## FeNi6Au [P4/mmm, No. 123]
r2SCAN results
volume: 11.6 Å³ per atom

## Mn4ZnSnC2 [P-6m2, No. 187]
r2SCAN results
electrons per atom (filled shells, Mn 3d): 5.6
band centre from the Fermi level (filled shells, Mn 3d): -3.04 eV
electrons per atom (filled shells, Zn 3d): 10
band centre from the Fermi level (filled shells, Zn 3d): -7.20 eV
electrons per atom (filled shells, Sn 5s): 1.5
band centre from the Fermi level (filled shells, Sn 5s): -7.97 eV